{"compound": "Y₃Co₆Sn₅", "space_group": "Immm", "method": "r²SCAN", "closest Co–Co contact distance [Å]": 2.52, "first-neighbor distance r(Co–Sn) [Å]": 2.58, "first-neighbor distance r(Y–Co) [Å]": 3.01}
{"compound": "AcH2At", "space_group": "P-3m1", "method": "r²SCAN+rVV10", "first-neighbor distance r(Ac–H) [Å]": 2.49, "first-neighbor distance r(H–At) [Å]": 3.44}